Calculated properties

* Sn-substituted diamond (Fd-3m, Sn/(Sn+C) = 0.781%, Sn content 1.4×10²¹ cm⁻³), periodically repeated neutral dopants, lattice constants fixed at the undoped r2SCAN values: r²SCAN (remark: not checked against measurements) computed strain-only band gap change ΔE<sub>g</sub> on doping -0.056 eV